Relaxed structures from a DFT study of Hf on Ir's site at the 1/2⟨110⟩ 60° dislocation in Ir (Fm-3m)

They can include metastable forms and reference structures, such as a clean host or a free molecule. Learned potentials proposed many of the starting structures, and made any amorphous part.

The defect in the dipole's cell (HfIr629), relaxed in PBEsol with the first 426 atoms held:
630
Lattice="41.2196 0 -0.6772 1.2199 26.5685 0.7014 0 0 8.1259" pbc="T T T"
Ir 24.336 1.26 -0.314
Ir 26.027 3.374 -0.24
Ir 32.51 5.323 -0.163
Ir 27.737 5.492 -0.171
Ir 22.82 5.698 -0.175
Ir 40.429 3.069 -0.131
Ir 37.247 5.254 -0.142
Ir 34.148 7.5 -0.118
Ir 38.822 7.468 -0.115
Ir 29.502 7.641 -0.119
Ir 24.94 7.872 -0.109
Ir 20.484 8.04 -0.073
Ir 35.735 9.694 -0.085
Ir 40.367 9.702 -0.11
Ir 31.114 9.81 -0.072
Ir 26.536 10.019 -0.053
Ir 16.011 7.983 0.024
Ir 21.998 10.23 -0.01
Ir 28.119 12.183 -0.007
Ir 23.564 12.403 0.025
Ir 17.475 10.246 0.074
Ir 19.005 12.484 0.07
Ir 25.146 14.57 0.064
Ir 15.953 14.682 0.139
Ir 20.551 14.695 0.09
Ir 22.118 16.889 0.12
Ir 12.946 10.178 0.213
Ir 14.444 12.432 0.158
Ir 11.351 14.57 0.23
Ir 23.715 19.074 0.159
Ir 11.497 7.925 0.259
Ir 9.859 12.287 0.304
Ir 23.893 25.694 0.313
Ir 8.376 9.992 0.387
Ir 5.27 12.09 0.448
Ir 6.76 14.384 0.36
Ir 2.274 7.549 0.544
Ir 6.922 7.704 0.468
Ir 3.773 9.811 0.503
Ir 2.463 0.949 0.604
Ir 3.997 3.19 0.607
Ir 0.762 5.301 0.563
Ir 5.506 5.436 0.586
Ir 0.671 11.952 0.553
Ir 7.292 1.122 0.678
Ir 8.803 3.365 0.669
Ir 10.305 5.602 0.677
Ir 12.145 1.304 0.775
Ir 17.028 1.386 0.948
Ir 13.699 3.519 0.879
Ir 21.9 1.357 1.022
Ir 18.641 3.585 1.041
Ir 23.597 3.489 1.104
Ir 15.245 5.711 1.092
Ir 34.88 5.274 1.2
Ir 39.614 5.263 1.228
Ir 30.131 5.398 1.186
Ir 25.317 5.599 1.183
Ir 20.22 5.746 1.175
Ir 36.484 7.469 1.239
Ir 41.159 7.496 1.235
Ir 31.819 7.558 1.235
Ir 27.206 7.746 1.238
Ir 18.258 8.008 1.315
Ir 22.705 7.995 1.259
Ir 33.421 9.737 1.276
Ir 38.051 9.682 1.26
Ir 28.818 9.905 1.289
Ir 24.265 10.141 1.319
Ir 19.733 10.259 1.379
Ir 25.842 12.299 1.363
Ir 21.284 12.469 1.398
Ir 22.851 14.649 1.43
Ir 5.482 23.209 1.39
Ir 6.988 25.452 1.382
Ir 13.752 7.978 1.495
Ir 15.216 10.219 1.49
Ir 16.726 12.467 1.462
Ir 13.652 14.636 1.533
Ir 18.251 14.704 1.465
Ir 24.428 16.827 1.468
Ir 15.171 16.891 1.512
Ir 19.802 16.921 1.481
Ir 12.038 19.034 1.535
Ir 16.707 19.131 1.51
Ir 21.382 19.122 1.511
Ir 8.789 21.141 1.481
Ir 13.537 21.285 1.504
Ir 18.272 21.353 1.531
Ir 10.291 23.387 1.456
Ir 15.081 23.522 1.514
Ir 11.82 25.629 1.454
Ir 12.154 12.372 1.579
Ir 9.054 14.484 1.645
Ir 10.546 16.768 1.584
Ir 7.398 18.868 1.626
Ir 23.007 21.306 1.554
Ir 24.653 23.467 1.613
Ir 19.867 23.557 1.579
Ir 16.652 25.742 1.564
Ir 21.483 25.749 1.647
Ir 9.222 7.81 1.74
Ir 10.664 10.097 1.656
Ir 7.565 12.187 1.735
Ir 5.95 16.577 1.71
Ir 6.079 9.893 1.807
Ir 4.466 14.286 1.794
Ir 1.602 3.119 1.934
Ir 3.131 5.362 1.928
Ir 4.603 7.618 1.871
Ir 1.461 9.747 1.895
Ir 2.972 12.011 1.86
Ir 4.875 1.031 1.997
Ir 6.399 3.274 1.99
Ir 7.892 5.521 1.958
Ir 9.719 1.218 2.072
Ir 11.224 3.461 2.081
Ir 14.583 1.353 2.225
Ir 19.468 1.397 2.347
Ir 16.165 3.555 2.34
Ir 12.782 5.647 2.277
Ir 24.336 1.26 2.395
Ir 21.138 3.581 2.435
Ir 26.027 3.374 2.469
Ir 32.51 5.323 2.546
Ir 27.737 5.492 2.538
Ir 17.706 5.741 2.507
Ir 22.82 5.698 2.534
Ir 40.429 3.069 2.577
Ir 37.247 5.254 2.567
Ir 34.148 7.5 2.59
Ir 38.822 7.468 2.594
Ir 29.502 7.641 2.589
Ir 24.94 7.872 2.6
Ir 20.484 8.04 2.636
Ir 35.735 9.694 2.624
Ir 40.367 9.702 2.598
Ir 31.114 9.81 2.636
Ir 16.011 7.983 2.732
Ir 26.536 10.019 2.656
Ir 21.998 10.23 2.698
Ir 28.119 12.183 2.702
Ir 23.564 12.403 2.733
Ir 4.559 25.355 2.693
Ir 17.475 10.246 2.783
Ir 19.005 12.484 2.778
Ir 25.146 14.57 2.772
Ir 15.953 14.682 2.848
Ir 20.551 14.695 2.799
Ir 17.486 16.921 2.847
Ir 22.118 16.889 2.828
Ir 6.395 21.055 2.807
Ir 11.166 21.22 2.848
Ir 7.888 23.301 2.78
Ir 12.688 23.464 2.837
Ir 9.407 25.544 2.772
Ir 12.946 10.178 2.922
Ir 14.444 12.432 2.867
Ir 11.351 14.57 2.938
Ir 12.857 16.839 2.896
Ir 9.711 18.96 2.923
Ir 14.371 19.093 2.871
Ir 19.045 19.142 2.863
Ir 23.715 19.074 2.867
Ir 15.905 21.333 2.87
Ir 20.639 21.343 2.898
Ir 17.475 23.554 2.904
Ir 14.233 25.7 2.857
Ir 11.497 7.925 2.968
Ir 9.859 12.287 3.013
Ir 8.244 16.68 2.993
Ir 22.258 23.529 2.953
Ir 23.893 25.694 3.022
Ir 19.07 25.762 2.969
Ir 8.376 9.992 3.096
Ir 6.76 14.384 3.069
Ir 5.106 18.754 3.079
Ir 6.922 7.704 3.177
Ir 3.773 9.811 3.212
Ir 5.27 12.09 3.156
Ir 2.463 0.949 3.312
Ir 3.997 3.19 3.316
Ir 0.762 5.301 3.272
Ir 5.506 5.436 3.295
Ir 2.274 7.549 3.253
Ir 0.671 11.952 3.262
Ir 7.292 1.122 3.386
Ir 8.803 3.365 3.377
Ir 10.305 5.602 3.386
Ir 12.145 1.304 3.484
Ir 13.699 3.519 3.587
Ir 17.028 1.386 3.657
Ir 21.9 1.357 3.731
Ir 18.641 3.585 3.749
Ir 23.597 3.489 3.813
Ir 15.245 5.711 3.801
Ir 34.88 5.274 3.908
Ir 39.614 5.263 3.937
Ir 30.131 5.398 3.894
Ir 25.317 5.599 3.892
Ir 20.22 5.746 3.883
Ir 36.484 7.469 3.947
Ir 41.159 7.496 3.944
Ir 31.819 7.558 3.943
Ir 27.206 7.746 3.947
Ir 18.258 8.008 4.023
Ir 22.705 7.995 3.968
Ir 33.421 9.737 3.985
Ir 38.051 9.682 3.968
Ir 28.818 9.905 3.998
Ir 24.265 10.141 4.028
Ir 19.733 10.259 4.088
Ir 25.842 12.299 4.071
Ir 21.284 12.469 4.106
Ir 22.851 14.649 4.139
Ir 5.482 23.209 4.098
Ir 6.988 25.452 4.091
Ir 13.752 7.978 4.203
Ir 15.216 10.219 4.199
Ir 16.726 12.467 4.17
Ir 13.652 14.636 4.241
Ir 18.251 14.704 4.174
Ir 24.428 16.827 4.177
Ir 15.171 16.891 4.221
Ir 19.802 16.921 4.19
Ir 12.038 19.034 4.244
Ir 16.707 19.132 4.218
Ir 21.382 19.122 4.219
Ir 8.789 21.141 4.19
Ir 13.537 21.285 4.213
Ir 18.272 21.353 4.239
Ir 10.291 23.387 4.164
Ir 15.081 23.522 4.222
Ir 11.82 25.629 4.163
Ir 12.154 12.372 4.288
Ir 10.546 16.768 4.292
Ir 7.398 18.868 4.335
Ir 23.007 21.306 4.263
Ir 24.653 23.467 4.322
Ir 19.867 23.557 4.287
Ir 16.652 25.742 4.273
Ir 9.222 7.81 4.449
Ir 10.664 10.097 4.365
Ir 7.565 12.187 4.444
Ir 9.054 14.484 4.353
Ir 5.95 16.577 4.419
Ir 21.483 25.749 4.355
Ir 6.079 9.893 4.516
Ir 4.466 14.286 4.503
Ir 1.602 3.119 4.642
Ir 3.131 5.362 4.637
Ir 4.603 7.618 4.579
Ir 1.461 9.747 4.604
Ir 2.972 12.011 4.569
Ir 4.875 1.031 4.705
Ir 6.399 3.274 4.699
Ir 7.892 5.521 4.667
Ir 9.719 1.218 4.78
Ir 11.224 3.461 4.79
Ir 14.583 1.353 4.933
Ir 16.165 3.555 5.048
Ir 12.782 5.647 4.985
Ir 24.336 1.26 5.103
Ir 19.468 1.397 5.056
Ir 21.138 3.581 5.144
Ir 26.027 3.374 5.178
Ir 27.737 5.492 5.246
Ir 17.706 5.741 5.216
Ir 22.82 5.698 5.243
Ir 40.429 3.069 5.286
Ir 32.51 5.323 5.254
Ir 37.247 5.254 5.275
Ir 34.148 7.5 5.299
Ir 38.822 7.468 5.302
Ir 29.502 7.641 5.298
Ir 24.94 7.872 5.308
Ir 20.484 8.04 5.344
Ir 35.735 9.694 5.333
Ir 40.367 9.702 5.307
Ir 31.114 9.81 5.345
Ir 16.011 7.983 5.441
Ir 26.536 10.019 5.365
Ir 21.998 10.23 5.407
Ir 28.119 12.183 5.411
Ir 23.564 12.403 5.442
Ir 4.559 25.355 5.402
Ir 17.475 10.246 5.492
Ir 19.005 12.484 5.487
Ir 25.146 14.57 5.481
Ir 20.551 14.695 5.508
Ir 22.118 16.889 5.537
Ir 6.395 21.055 5.516
Ir 7.888 23.301 5.489
Ir 12.688 23.464 5.546
Ir 9.407 25.544 5.481
Ir 12.946 10.178 5.63
Ir 14.444 12.432 5.576
Ir 11.351 14.57 5.647
Ir 15.953 14.682 5.556
Ir 12.857 16.839 5.605
Ir 17.486 16.921 5.556
Ir 9.711 18.96 5.631
Ir 14.371 19.093 5.58
Ir 19.045 19.142 5.572
Ir 23.715 19.074 5.576
Ir 11.166 21.22 5.557
Ir 15.905 21.333 5.579
Ir 20.639 21.343 5.607
Ir 17.475 23.554 5.613
Ir 14.233 25.7 5.565
Ir 11.497 7.925 5.676
Ir 9.859 12.287 5.722
Ir 8.244 16.68 5.702
Ir 22.258 23.529 5.662
Ir 23.893 25.694 5.73
Ir 19.07 25.762 5.678
Ir 8.376 9.992 5.804
Ir 6.76 14.384 5.778
Ir 5.106 18.754 5.788
Ir 6.922 7.704 5.885
Ir 3.773 9.811 5.921
Ir 5.27 12.09 5.865
Ir 2.463 0.949 6.021
Ir 3.997 3.19 6.024
Ir 0.762 5.301 5.981
Ir 5.506 5.436 6.003
Ir 2.274 7.549 5.961
Ir 0.671 11.952 5.971
Ir 7.292 1.122 6.095
Ir 8.803 3.365 6.086
Ir 10.305 5.602 6.094
Ir 12.145 1.304 6.192
Ir 13.699 3.519 6.296
Ir 17.028 1.386 6.366
Ir 21.9 1.357 6.439
Ir 23.597 3.489 6.521
Ir 18.641 3.585 6.458
Ir 15.245 5.711 6.509
Ir 34.88 5.274 6.617
Ir 39.614 5.263 6.645
Ir 30.131 5.398 6.603
Ir 25.317 5.599 6.6
Ir 20.22 5.746 6.592
Ir 36.484 7.469 6.656
Ir 41.159 7.496 6.652
Ir 31.819 7.558 6.652
Ir 27.206 7.746 6.655
Ir 18.258 8.008 6.732
Ir 22.705 7.995 6.677
Ir 33.421 9.737 6.694
Ir 38.051 9.682 6.677
Ir 28.818 9.905 6.707
Ir 24.265 10.141 6.737
Ir 19.733 10.259 6.796
Ir 25.842 12.299 6.78
Ir 21.284 12.469 6.815
Ir 22.851 14.649 6.848
Ir 5.482 23.209 6.807
Ir 6.988 25.452 6.799
Ir 13.752 7.978 6.912
Ir 15.216 10.219 6.908
Ir 16.726 12.467 6.879
Ir 18.251 14.704 6.882
Ir 24.428 16.827 6.886
Ir 15.171 16.891 6.929
Ir 19.802 16.921 6.899
Ir 16.707 19.132 6.927
Ir 21.382 19.122 6.928
Ir 8.789 21.141 6.899
Ir 13.537 21.285 6.922
Ir 18.272 21.353 6.948
Ir 10.291 23.387 6.873
Ir 15.081 23.522 6.931
Ir 11.82 25.629 6.871
Ir 12.154 12.372 6.997
Ir 13.652 14.636 6.95
Ir 10.546 16.768 7.001
Ir 7.398 18.868 7.043
Ir 12.038 19.034 6.952
Ir 23.007 21.306 6.971
Ir 24.653 23.467 7.03
Ir 19.867 23.557 6.996
Ir 16.652 25.742 6.982
Ir 10.664 10.097 7.074
Ir 9.054 14.484 7.062
Ir 5.95 16.577 7.128
Ir 21.483 25.749 7.064
Ir 9.222 7.81 7.158
Ir 6.079 9.893 7.224
Ir 7.565 12.187 7.153
Ir 4.466 14.286 7.211
Ir 3.131 5.362 7.346
Ir 4.603 7.618 7.288
Ir 1.461 9.747 7.313
Ir 2.972 12.011 7.277
Ir 4.875 1.031 7.414
Ir 1.602 3.119 7.351
Ir 6.399 3.274 7.407
Ir 7.892 5.521 7.376
Ir 9.719 1.218 7.489
Ir 11.224 3.461 7.498
Ir 14.583 1.353 7.642
Ir 12.782 5.647 7.694
Ir 19.468 1.397 7.765
Ir 16.165 3.555 7.757
Ir 21.138 3.581 7.852
Ir 17.706 5.741 7.925
Ir 4.559 25.355 8.11
Ir 6.395 21.055 8.225
Ir 7.888 23.301 8.198
Ir 9.407 25.544 8.19
Ir 12.857 16.839 8.313
Ir 17.486 16.921 8.265
Ir 9.711 18.96 8.34
Ir 14.371 19.093 8.289
Ir 19.045 19.142 8.28
Ir 11.166 21.22 8.266
Ir 15.905 21.333 8.287
Ir 20.639 21.343 8.316
Ir 12.688 23.464 8.254
Ir 17.475 23.554 8.321
Ir 14.233 25.7 8.274
Ir 8.244 16.68 8.411
Ir 22.258 23.529 8.371
Ir 19.07 25.762 8.387
Ir 5.106 18.754 8.497
Ir 34.02 0.871 -0.26
Ir 29.189 1.042 -0.291
Ir 38.849 0.856 -0.187
Ir 35.644 3.057 -0.191
Ir 30.855 3.172 -0.223
Ir 37.293 11.897 -0.064
Ir 38.825 14.131 -0.055
Ir 40.337 16.378 -0.077
Ir 41.802 18.625 -0.06
Ir 32.691 11.982 -0.033
Ir 34.264 14.152 0.002
Ir 29.708 14.351 0.036
Ir 35.823 16.345 0.027
Ir 31.286 16.506 0.079
Ir 26.729 16.742 0.108
Ir 37.29 18.636 0.097
Ir 32.896 18.67 0.141
Ir 28.346 18.904 0.157
Hf 35.211 20.81 0.205
Ir 30.175 21.054 0.212
Ir 25.379 21.24 0.207
Ir 40.243 20.883 0.277
Ir 36.86 23.026 0.343
Ir 31.912 23.161 0.284
Ir 27.053 23.381 0.269
Ir 28.73 25.5 0.338
Ir 3.664 16.476 0.444
Ir 38.508 25.243 0.438
Ir 33.597 25.281 0.368
Ir 2.172 14.21 0.515
Ir 41.782 23.073 0.476
Ir 36.43 0.846 1.125
Ir 31.608 0.947 1.073
Ir 26.765 1.152 1.052
Ir 33.253 3.098 1.144
Ir 28.448 3.266 1.122
Ir 38.035 3.05 1.189
Ir 34.991 11.92 1.308
Ir 39.591 11.913 1.265
Ir 30.398 12.069 1.334
Ir 36.549 14.111 1.328
Ir 41.104 14.16 1.253
Ir 38.077 16.359 1.334
Ir 3.972 20.987 1.337
Ir 2.132 25.281 1.273
Ir 31.981 14.23 1.374
Ir 27.43 14.467 1.406
Ir 33.549 16.382 1.41
Ir 39.542 18.618 1.396
Ir 29.015 16.635 1.451
Ir 35.081 18.496 1.516
Ir 30.629 18.792 1.505
Ir 26.038 19 1.513
Ir 32.593 20.942 1.576
Ir 37.807 20.866 1.602
Ir 27.762 21.153 1.562
Ir 29.47 23.276 1.629
Ir 39.324 23.041 1.75
Ir 34.333 23.054 1.665
Ir 36.027 25.216 1.746
Ir 31.161 25.387 1.705
Ir 26.307 25.606 1.682
Ir 2.838 18.654 1.849
Ir 0.053 0.891 1.907
Ir 1.385 16.409 1.882
Ir 40.916 25.244 1.856
Ir 34.023 0.875 2.448
Ir 29.186 1.045 2.416
Ir 1.496 20.938 2.438
Ir 38.849 0.855 2.523
Ir 35.644 3.058 2.517
Ir 30.855 3.169 2.488
Ir 37.294 11.896 2.645
Ir 40.339 16.379 2.631
Ir 41.806 18.621 2.643
Ir 32.69 11.978 2.676
Ir 34.262 14.143 2.71
Ir 38.825 14.132 2.653
Ir 29.708 14.351 2.744
Ir 35.833 16.297 2.742
Ir 3.051 23.12 2.665
Ir 31.288 16.511 2.789
Ir 26.727 16.74 2.816
Ir 37.303 18.587 2.798
Ir 32.866 18.651 2.847
Ir 28.342 18.902 2.863
Ir 35.227 20.851 2.906
Ir 30.132 21.051 2.932
Ir 25.378 21.24 2.916
Ir 40.289 20.886 2.999
Ir 36.82 23.002 3.039
Ir 31.897 23.158 2.996
Ir 27.051 23.382 2.977
Ir 28.73 25.501 3.046
Ir 38.464 25.209 3.141
Ir 33.582 25.302 3.091
Ir 2.172 14.21 3.223
Ir 3.664 16.477 3.153
Ir 41.8 23.082 3.187
Ir 36.431 0.845 3.832
Ir 31.61 0.94 3.785
Ir 26.764 1.152 3.761
Ir 28.445 3.266 3.831
Ir 38.034 3.049 3.897
Ir 33.251 3.1 3.853
Ir 34.992 11.918 4.017
Ir 39.591 11.915 3.973
Ir 30.4 12.072 4.043
Ir 36.549 14.111 4.042
Ir 41.105 14.16 3.961
Ir 38.089 16.357 4.044
Ir 3.97 20.986 4.047
Ir 2.137 25.284 3.981
Ir 31.983 14.235 4.082
Ir 27.43 14.467 4.114
Ir 33.555 16.393 4.12
Ir 39.551 18.621 4.103
Ir 29.015 16.633 4.16
Ir 35.09 18.554 4.183
Ir 30.621 18.79 4.215
Ir 26.037 18.999 4.222
Ir 32.62 20.936 4.277
Ir 37.797 20.86 4.292
Ir 27.758 21.154 4.273
Ir 29.465 23.281 4.339
Ir 34.338 23.041 4.366
Ir 31.15 25.392 4.413
Ir 26.308 25.606 4.391
Ir 39.33 23.04 4.458
Ir 36.026 25.214 4.455
Ir 0.051 0.89 4.615
Ir 1.386 16.409 4.592
Ir 2.84 18.652 4.557
Ir 40.915 25.244 4.562
Ir 29.186 1.045 5.128
Ir 1.495 20.938 5.148
Ir 34.023 0.875 5.159
Ir 38.849 0.856 5.229
Ir 35.644 3.058 5.226
Ir 30.855 3.17 5.192
Ir 40.34 16.378 5.341
Ir 37.294 11.896 5.352
Ir 32.691 11.979 5.384
Ir 34.262 14.146 5.42
Ir 38.825 14.131 5.363
Ir 35.833 16.311 5.427
Ir 41.808 18.618 5.356
Ir 3.053 23.121 5.373
Ir 29.708 14.351 5.454
Ir 31.287 16.51 5.498
Ir 26.727 16.74 5.525
Ir 37.303 18.592 5.512
Ir 32.865 18.65 5.56
Ir 28.342 18.903 5.577
Ir 35.235 20.853 5.638
Ir 30.132 21.049 5.617
Ir 25.379 21.24 5.622
Ir 40.292 20.882 5.69
Ir 31.897 23.159 5.697
Ir 27.051 23.382 5.687
Ir 36.822 23.008 5.762
Ir 33.578 25.305 5.774
Ir 28.73 25.5 5.756
Ir 2.172 14.211 5.933
Ir 3.664 16.476 5.861
Ir 41.797 23.082 5.896
Ir 38.463 25.212 5.85
Ir 36.429 0.846 6.539
Ir 31.608 0.947 6.496
Ir 26.764 1.152 6.47
Ir 28.447 3.266 6.54
Ir 38.035 3.05 6.606
Ir 33.253 3.098 6.562
Ir 34.991 11.92 6.726
Ir 39.591 11.912 6.683
Ir 41.103 14.16 6.671
Ir 2.138 25.284 6.69
Ir 30.399 12.069 6.75
Ir 36.548 14.111 6.751
Ir 31.981 14.231 6.792
Ir 27.43 14.467 6.823
Ir 33.551 16.384 6.829
Ir 38.079 16.358 6.754
Ir 35.085 18.497 6.837
Ir 39.543 18.626 6.814
Ir 3.969 20.987 6.754
Ir 29.015 16.635 6.868
Ir 30.631 18.796 6.926
Ir 26.037 19 6.931
Ir 32.582 20.942 6.978
Ir 37.814 20.871 6.987
Ir 27.76 21.153 6.984
Ir 29.467 23.276 7.049
Ir 34.334 23.061 7.075
Ir 31.159 25.388 7.121
Ir 26.308 25.605 7.1
Ir 39.331 23.048 7.165
Ir 36.027 25.216 7.164
Ir 0.053 0.891 7.323
Ir 1.385 16.409 7.303
Ir 2.838 18.653 7.267
Ir 40.923 25.246 7.268
Ir 1.489 20.937 7.854
Ir 3.045 23.119 8.082
